When MoO2Cl2 adsorbed on a full inhibitor layer of hexamethyldisilazane (bound by SiMe3(NHSiMe3) → SiC3H10N* + SiC3H9*; 1.3 per nm²) on bare Mo(110) (1.54 nm² cell) is calculated with optB88-vdW//r2SCAN+rVV10 (remark: not checked against measurements; the adsorbed precursor is ionized, so this holds only at about one per cell), the molecular adsorption energy (negative if bound) is -0.67 eV.